DFT results

According to GGA-PBEsol, orthorhombic Pca2_1 Hf<sub>0.5</sub>Zr<sub>0.5</sub>O<sub>2</sub> with Al and Si on 6.25% and 3.12% of the cation sites and compensating V_O on 1.56% of the O sites (zero stress, single Zr<sub>15</sub>Hf<sub>14</sub>Al<sub>2</sub>SiO<sub>63</sub> SQS cell, homogeneous polarization switching with polar and spacer layers interchanged) (remark: the same calculation in r2SCAN+rVV10 missed its lab check; the polar phase is strongly distorted; real films switch at far lower fields) has an intrinsic coercive field from the path's steepest slope (forward) of 7.2 MV/cm and an intrinsic coercive field from the path's steepest slope (backward) of 5.4 MV/cm.
According to r2SCAN-D4/SMD//B3LYP-D4, the wet-etch step in which aqueous OH⁻ breaks the Si-Ge bond of Si(OSiH<sub>3</sub>)<sub>2</sub>(GeH<sub>3</sub>)-GeH<sub>3</sub> (cluster model for SiGe with native oxide on top) (plus 3 explicit H2O, etchant conc. 1 M, proceeding associatively) (remark: this method missed its lab check) has a Gibbs energy of the reactant complex relative to the separated reactants (25 °C) of 32.9 kJ/mol, a Gibbs energy of the first transition state relative to the separated reactants (Si-O forms and H transfer, 25 °C) of 31.6 kJ/mol, a Gibbs energy of the first intermediate relative to the separated reactants (adduct, 25 °C) of -4.3 kJ/mol, a Gibbs energy of the second intermediate relative to the separated reactants (with the bond broken and a new group on the center, 25 °C) of -37.7 kJ/mol, a Gibbs energy of the third transition state relative to the separated reactants (H transfer, 25 °C) of -38.4 kJ/mol and a Gibbs energy of the product complex relative to the separated reactants (25 °C) of -114.5 kJ/mol.
According to ωB97M-V//ωB97X-D3(BJ), gaseous ScCl2(NCO) (name: dichloro(isocyanato)scandium) (remark: not checked against measurements) has a vertical ionization energy of 11.12 eV, an adiabatic ionization energy of 10.62 eV, a vertical electron affinity of 1.59 eV, an adiabatic electron affinity of 1.93 eV and an anion vertical detachment energy of 2.27 eV.
According to TASK on r2SCAN geometries, the P-4m2 phase of Si<sub>3</sub>Ge with antimony substituted for 6.25% of its germanium atoms (7.5×10²⁰ dopants per cm³) (periodically doped ordered alloy, neutral impurities, r2SCAN cell parameters from before doping, excluding SOC) (remark: not checked against measurements) has a shift of the valence band edge on doping (aligned at the host's cores) of -0.047 eV, a spectral weight kept by the valence band edge of 100 %, a share of the valence band edge on Sb of 2.7 %, a shift of the conduction band edge on doping (aligned at the host's cores) of -0.148 eV, a spectral weight kept by the conduction band edge of 96 % and a share of the conduction band edge on Sb of 5.8 %.
According to transition-state theory on rev-vdW-DF2//r2SCAN+rVV10, the reaction MoO2Cl2 → MoO2Cl* + Cl* at a full inhibitor layer of 2,2,6,6-tetramethyl-3,5-heptanedione (enol) (bound by Hthd → C11H19O2* + ½ H2; 1.3 per nm²), less one molecule per cell, on bare Mo(110) surface (10 Pa gas pressure, 1.54 nm² cell) (remark: not checked against measurements; an upper limit; with estimated vibrations) has a log10 of the reaction probability per collision (400 °C) of 0.0.
At the binary-encounter-Bethe (BEB) theory on Hartree-Fock orbitals with an ωB97M-V threshold level, gaseous WHCl2 (name: dichlorohydridotungsten) (remark: not checked against measurements; Hartree-Fock's electronic state may differ from DFT's) shows an electron-impact ionization rate coefficient (Maxwellian electrons, kT = 2 eV) of 2.8e-16 m³/s, an electron-impact ionization rate coefficient (Maxwellian electrons, kT = 3 eV) of 2.3e-15 m³/s, an electron-impact ionization rate coefficient (Maxwellian electrons, kT = 5 eV) of 1.5e-14 m³/s and an electron-impact ionization rate coefficient (Maxwellian electrons, kT = 10 eV) of 8.1e-14 m³/s.
According to r2SCAN+rVV10, one V atom on suspended single-layer h-BN with a 21.8° tilt GB made of 5-7 rings, B-B bonded (TS for passing through the sheet) has a height above the sheet's mid-plane of 0.16 Å, a Bader charge of V of 1.14 e, a Hirshfeld moment of V of 1.03 μB, a net spin moment of 1 μB, a shortest V-N distance of 1.84 Å and a shortest V-B distance of 1.87 Å.
At the rev-vdW-DF2//r2SCAN+rVV10 level, the reaction N-H* + Ru(EtCp)2 → N-Ru(EtCp)* + EtCpH (Ru(EtCp)2 = bis(ethylcyclopentadienyl)ruthenium) at a full inhibitor layer of butylamine (bound by BuNH2 → C4H11N*; 1.7 per nm²) on amorphous Si<sub>3</sub>N<sub>4</sub>, surface groups: 4.3 NH<sub>2</sub>/nm² + 4.3 NH/nm² (1.16 nm² supercell) (remark: not checked against measurements; an unconfirmed saddle; its edge-sharing tetrahedra may be unusually reactive; one patch of a glass that a learned potential made; the slab has a lower form) shows a transition-state energy (relative to the separated reactants) of 1.49 eV, an activation barrier (from the adsorbed state) of 2.45 eV and a shift of the transition-state energy by the inhibitor (inhibited less uninhibited surface, each at its best site) of -0.14 eV.
According to rev-vdW-DF2, the MnP-type RhSi(011) slab with one I-for-Si substitution 2.6 Å from its Si-terminated surface (c > a > b cell setting) has a height of I above the clean surface's top atoms of -2.34 Å, a displacement of I from the lattice site of 0.22 Å, a distance from I to the nearest Rh of 2.57 Å, a distance from I to the nearest Si of 2.94 Å, a Bader charge of I of 0.31 e and a largest displacement of a host atom of 0.54 Å.
According to GGA-PBEsol, a cluster of 4 Bi atoms on graphene (unreacted with the surface) (remark: the same calculation in r2SCAN+rVV10 missed its lab check) has an energy of the heaped or upright form less the flat-lying form of -1.87 eV.
According to LAK on r2SCAN geometries, an O atom (bonded to 1 In, 2 Ga and 1 Zn; to 1 In and 2 Ga without the defect; 3.83 Å from the defect) at an O vacancy (charge +2; the missing O was bonded to 1 In, 1 Ga and 1 Zn; nearest metals In at 2.4 Å, Zn at 2.4 Å, Ga at 3.2 Å, Ga at 3.3 Å and In at 3.4 Å) in amorphous In-Ga-Zn-O (In:Ga:Zn = 1:3:2) (remark: such values missed their lab check; a learned potential made the glass; includes a lasting rearrangement of the glass) has a quadrupole coupling C_Q of ¹⁷O of -3.65 MHz.
According to HSE06 on r2SCAN geometries, an O atom (bonded to 2 In and 2 Zn; 3.39 Å from the defect) at interstitial H (charge -1; as H on metal; nearest metals Zn at 1.8 Å, Zn at 1.9 Å, In at 2.1 Å, Zn at 2.9 Å and Zn at 3.0 Å) in amorphous In-Zn oxide (In:Zn = 1:3) (remark: such values missed their lab check; a learned potential made the glass; usually not the lowest form at this charge) has a quadrupole coupling C_Q of ¹⁷O of 2.34 MHz.